DFT results

Calculations on an O atom (in OH; bonded to H, and to Si of the surface; donating an H bond to O) of reacted H2O2 (split into 2 × OH (on Si)) on bare (010) surface of NiSi (space group Pnma, b < a and b < c) (coverage 0.89 per nm²) with r2SCAN on r2SCAN+rVV10 geometries (remark: the thin slab distorts; the surface is metastable, as it has a lower form; other products may be lower) yield a net Bader charge of the oxygen atom in the ground state of -1.48 e, an O Bader charge (core-hole state, incl. hole charge) of -1.09 e and a number of electrons gained by the adsorbate on core-hole formation from Bader analysis, which overestimates the charge transfer of 0.31. With transition-state theory on r2SCAN+rVV10, we obtain for dimethylbis(methylcyclopentadienyl)hafnium adsorbed on a full inhibitor layer of aniline (bound by aniline → C6H6N* + ½ H2; 2.0 per nm²) on clean tungsten (110) surface (1.48 nm² cell, gas at 10 Pa) (remark: not checked against measurements; with estimated vibrations) a log10 of the equilibrium fractional coverage by the intact molecule at 250 °C, ignoring reactions of -4.5. With r2SCAN-D4//ωB97X-D3(BJ), we obtain for electron-impact dissociative attachment of RhI(CO)2 gas forming Rh(CO)2 and I⁻ (remark: not checked against measurements) a minimum energy thermochemically required for the reaction at 0 K of -0.25 eV. With DFT (PBEsol), we obtain for SrTiO3 (perovskite, 4 f.u. cell, 1 Zr in place of Ti) ((001) film at +1% biaxial strain, space group P1, pseudocubic axes a ≤ b) (remark: not checked against measurements; for one orientation of the dopants; the cell is polar, so this may be a frozen ferroelectric's response; omits the quantum motion that keeps real SrTiO3 non-polar; includes local shifts around the defects) a formal-charge ionic polarization of 20.4 μC/cm2. With ωB97M-V//ωB97X-D3(BJ), we obtain for the gas-phase dissociative ionization e⁻ + PdOBr → PdBr + O⁺ + 2 e⁻ (remark: not checked against measurements) a minimum energy thermochemically required for the reaction at 0 K of 15.93 eV. With harmonic transition-state theory on r2SCAN+rVV10//rev-vdW-DF2, we obtain for the bond scission of adsorbed CH2CH(CH2)O that gives CH2CH(CH)O* and H* on molybdenum (111) (remark: the same calculation in rev-vdW-DF2 missed its lab check on barriers) a log10 of the forward rate constant in s⁻¹ at 200 °C of 7.1, a log10 of the forward rate constant in s⁻¹ at 300 °C of 8.1, a log10 of the forward rate constant in s⁻¹ at 400 °C of 8.8 and a log10(k_rev/s⁻¹) at 300 °C, per site at unit coverages of 3.8. Calculations on NH3 adsorbed on bare Ni(111) (coverage 1.20 per nm², intact) with r2SCAN+rVV10 yield a shortest bond from adsorbate N to surface Ni of 2.02 angstrom and a maximum change in N–H bond length upon adsorption of 0.003 angstrom. Calculations on CF3 on α-cristobalite SiO2(101) with 4.9 single silanols per nm² (coverage 0.61 per nm², reacted: split into CHOF2 (with OH from the surface, unbound) and F (on Si), 1 C-F bond opened) with RPBE-D3//r2SCAN+rVV10 (remark: the same calculation in r2SCAN+rVV10 missed its lab check; other products may be lower) yield an energy change on reactive adsorption of the gas-phase molecule (negative if exothermic) of -0.98 eV. With r2SCAN+rVV10, we obtain for clean amorphous InGaZnO4 with adsorbed GeH4 (coverage 0.86 per nm², intact) (remark: one small patch, and a learned potential made the glass) a Bader net charge on the adsorbed molecule or its fragments of 0.10 e and an adsorption-induced vacuum level shift of -0.56 eV. With ωB97X-D3(BJ), we obtain for the transition state of the gas-phase oxygen transfer Ir(EtCp) + N2O → IrO(EtCp) + N2 (triplet path) a r(N–O) for the bond being broken of 1.52 angstrom, a MBO(N–O) for the breaking bond of 0.80, an Ir···O separation in the nascent bond of 1.99 angstrom and a Mayer's bond order for the nascent iridium-oxygen bond of 0.74. Calculations on amorphous Ta2N with one Ta atom replaced by Au (mean over sites) with DFT (r2SCAN) (remark: a learned potential made the glass) yield an atoms-in-molecules (AIM) charge on Au of -0.85 e, a V_Bader(Au) of 20.4 Å3, a m_Au of 0.0 μ_B and a shortest interatomic distance from Au of 2.40 angstrom. With dielectric-dependent range-separated hybrid r2SCAN, we obtain for Ru_ad on free-standing ML 2H-MoS2 a stable charge state at midgap Fermi level of 0.00 e, a highest stable charge state of 1 e and a most negative thermodynamically stable charge of -1 e. With scalar-relativistic CCSD(T), we obtain for the V–Nb pair (neutral atoms, isolated) (lowest electronic state found, classical scattering by the repulsive part of the potential, by centre-of-mass energy) (remark: not checked against measurements) a cross section for momentum transfer at an energy of 100 eV of 3.58 Å². With HSE06 on r2SCAN geometries, we obtain for an O atom (bonded to 4 Zn; 3.21 Å from the defect) at interstitial H (charge -1; as a hydroxyl; nearest metals Ga at 2.4 Å, Zn at 2.5 Å, Zn at 2.6 Å, Ga at 2.8 Å and Ga at 3.0 Å) in amorphous oxide with a metal composition of In:Ga:Zn = 1:1:4 (remark: such values missed their lab check; a learned potential made the glass; it may ionize in a larger cell; metals trap two of the electrons, and in HSE06 such forms are almost never as stable as charge +1; the sign means little, as η is near 1) a C_Q(¹⁷O) of 2.55 MHz. Calculations on electron-impact dissociative attachment of CF2I gas forming CF2 and I⁻ with r2SCAN-D4//ωB97X-D3(BJ) (remark: not checked against measurements) yield a minimum energy thermochemically required for the reaction at 0 K of -1.83 eV. With binary-encounter-Bethe (BEB) theory on Hartree-Fock orbitals with an ωB97M-V threshold, we obtain for gaseous Ta(NtBu)(NH2)3 (name: triamido(tert-butylimido)tantalum) (remark: not checked against measurements; Hartree-Fock's electronic state may differ from DFT's) a peak electron-impact TICS of 25.3 Å² and an incident electron energy at maximum ionization cross section of 76 eV. With rev-vdW-DF2, we obtain for Br in place of one N atom in the top plane of the TiN(100) surface (Br relaxes off the site) a height of Br relative to the top atomic plane of the clean surface of 1.69 angstrom, an off-site relaxation distance of bromine of 1.69 angstrom, a r(Br–nearest Ti) of 2.88 angstrom, a r(Br–nearest N) of 3.42 angstrom, a QTAIM charge of Br of -0.70 e and a largest shift in a host atom's position of 0.13 angstrom. Calculations on the reaction [CHO2]* + MoO2Cl2 → Cl* + [CHO2]MoO2Cl* at a full inhibitor layer of HCOOH (bound by HCOOH + OH* → CHO2* + H2O; 4.5 per nm²) on amorphous Al2O3 with 7.2 OH per 100 Å² of surface (1.11 nm² cell) with r2SCAN+rVV10 (remark: an unconfirmed saddle; one patch of a glass that a learned potential made; the slab has a lower form) yield a q_B(reacting Al, TS) from Bader charge analysis of 2.59 e, a q_B(reacting O, TS) from Bader charge analysis of -1.28 e, a q_B(reacting Mo, TS) from Bader charge analysis of 2.56 e and a q_B(reacting Cl, TS) from Bader charge analysis of -0.73 e. Calculations on Na on Ga's site in β-Ga2O3 [C2/m] (octahedral Ga site, charge -2, no free-carrier scattering, 1e20 defects/cm³, averaged over directions) with r2SCAN + T-matrix and Boltzmann transport (remark: this method missed its lab check on dopants that give free carriers) yield a phonon thermal conductivity at 300 K with the defect's mass mismatch but unchanged force constants of 18.1 W m-1 K-1. Calculations on the reaction Ru(chd)(CO)3* → Ru(cyclo[CH2CHCHCHCHCH])(CO)3* + H* on Ru/Si-terminated CsCl-type RuSi(110) (chd: 1,3-cyclohexadiene) with harmonic transition-state theory on optB88-vdW//rev-vdW-DF2 (remark: the same calculation in rev-vdW-DF2 missed its lab check on barriers; the barrier may be too low, as DFT didn't follow the whole path) yield a log10 of the forward rate constant in s⁻¹ at 200 °C of 4.5, a log10 of the forward rate constant in s⁻¹ at 300 °C of 6.1, a log10 of the forward rate constant in s⁻¹ at 400 °C of 7.2, a log10(k_rev/s⁻¹) at 300 °C, per site at unit coverages of -1.9 and a log10 γ at 300 °C, γ = reaction probability per gas-surface collision of -5.3. Calculations on the gas-phase reaction SiMe3(NMe2) → SiHMe3 + MeN=CH2 with r2SCAN-D4//PBE0-D3(BJ) (remark: not checked against measurements) yield a ΔH_rxn at 298 K of 149.1 kJ/mol. With r2SCAN+rVV10, we obtain for the reaction La(HCOO)2* + F* + HCOOH(g) → La(HCOO)3* + HF(g) at a top La atom (originally bonded to 9 F) on LaF3 surface with (0001) orientation (1.33 nm² cell) (remark: not checked against measurements) a reaction energy ΔE for taking up the ligand of -0.04 eV. Calculations on gaseous GaC8ClH19N, the monomer of Ga2(NEt2)2(tBu)2Cl2 (from the crystal with space group P-1, 1 formula unit per primitive cell) with rev-vdW-DF2 yield a total dipole moment of 3.06 D and a lowest harmonic frequency ω_min of 19 cm⁻¹. With ωB97M-V//ωB97X-D3(BJ), we obtain for the gas-phase dissociation GaMe2(CH2SiMe3) → GaMe(CH2SiMe3) + CH3 (remark: not checked against measurements) a bond strength (BDE, 0 K) of 3.25 eV. With PBEsol + Boltzmann transport, we obtain for fcc Ir(111) with 0.75 ML of Ir adatoms on random lattice sites (mean of 2 samples, 102 Å² surface cell) (remark: the same calculation in r2SCAN missed its lab check) a surface diffuseness 1 − p (0 = fully specular) of 0.833 and a surface-scattering contribution to the resistivity–thickness product per surface, thick-film limit of 4.89 μΩ cm nm. Calculations on the Σ19 (331)[1-10] symmetric tilt grain boundary in fluorite NiSi2 with RPBE (remark: not checked against measurements) yield a grain boundary energy per unit area of 0.537 J m-2. With LAK on r2SCAN geometries, we obtain for a Ga atom (neighbours O at 1.79, 1.84, 1.86 and 1.94 Å; nearest metal Ga at 2.83 Å; 4.41 Å from the defect) at an O vacancy (charge +1; the missing O was bonded to 2 In and 2 Ga; nearest metals Ga at 1.7 Å, In at 2.0 Å, In at 2.4 Å, Ga at 2.5 Å and Ga at 3.4 Å) in amorphous In-Ga mixed oxide with a molar In-to-Ga ratio of 1:2 (remark: not checked against measurements; a learned potential made the glass; the isotropic part lacks core polarization; this form is never the stable one in HSE06) an isotropic hyperfine coupling a_iso of gallium-69 of 52.3 MHz, a smallest-magnitude principal value of the ⁶⁹Ga hyperfine tensor of 49.9 MHz, a ⁶⁹Ga hyperfine tensor eigenvalue of second-largest magnitude of 50.0 MHz and a largest-magnitude principal component of the gallium-69 hyperfine interaction of 57.1 MHz. Calculations on the reaction [C4H9S]* + AlCl3 → Cl* + [C4H9S]AlCl2* at a full inhibitor layer of butanethiol (bound by BuSH → C4H9S* + ½ H2; 5.7 per nm²), less one molecule per cell, on clean ruthenium (0001) surface (1.57 nm² cell, gas at 10 Pa) with transition-state theory on optB88-vdW//r2SCAN+rVV10 (remark: not checked against measurements; a higher saddle may lie on the way; an unconfirmed saddle; with estimated vibrations) yield an Arrhenius E_a of the reaction from the adsorbed state at 250 °C of 0.68 eV, a log k (base 10, k in s⁻¹) for the surface reaction from the adsorbed state at 250 °C of 6.5, a common logarithm of the rate coefficient for the reverse process (per second) at 250 °C of 12.7 and a log10 of the forward rate per site in s⁻¹ at 250 °C, ignoring the reverse reaction of 4.3. Calculations on a free-standing (-101) film of 10 cation layers cut from monoclinic (P21/c) ZrO2 (bare) with r2SCAN+rVV10 (remark: not checked against measurements) yield a mean metal–ligand bond distance ⟨d⟩ in metal layer 1 numbered from the surface and averaged over the two faces of 2.044 angstrom, a mean metal–ligand bond distance ⟨d⟩ in metal layer 2 numbered from the surface and averaged over the two faces of 2.140 angstrom, a mean metal–ligand bond distance ⟨d⟩ in metal layer 3 numbered from the surface and averaged over the two faces of 2.162 angstrom, a mean metal–ligand bond distance ⟨d⟩ in metal layer 4 numbered from the surface and averaged over the two faces of 2.142 angstrom and a mean metal–ligand bond distance ⟨d⟩ in metal layer 5 numbered from the surface and averaged over the two faces of 2.143 angstrom. With r2SCAN-D4//ωB97X-D3(BJ), we obtain for the reaction CFI3(g) → CI3(g) + F(g) (remark: not checked against measurements) a bond strength (BDE, 0 K) of 4.11 eV. Calculations on O at an interstitial site in amorphous In-Ga-Zn oxide (In:Ga:Zn = 3:2:1 at. ratio) (at a site where it rests at charge 0 as a peroxide ion, with O bonded to In at 2.14 Å, In at 2.14 Å, and O bonded to Zn at 1.96 Å, In at 2.24 Å, Zn at 2.30 Å) with hybrid DFT (HSE06) (remark: a learned potential made the glass; not checked against measurements, and a related check on crystals missed; one site in one model) yield an E(2-/0) - E_VBM of 1.36 eV. Calculations on the elementary step Mo(NH2)Cl5* → Mo(HCl)(NH)Cl4* on β-Mo2N(001) with Mo/N termination with harmonic transition-state theory on optB88-vdW//rev-vdW-DF2 (remark: the same calculation in rev-vdW-DF2 missed its lab check on barriers; only an estimate, as no saddle converged; further bonds break past the saddle) yield a log10 of the forward rate constant in s⁻¹ at 200 °C of 1.4, a log10 of the forward rate constant in s⁻¹ at 300 °C of 3.5, a log10 of the forward rate constant in s⁻¹ at 400 °C of 5.1 and a log10 k_r (s⁻¹) for the reverse reaction at 300 °C of 6.5.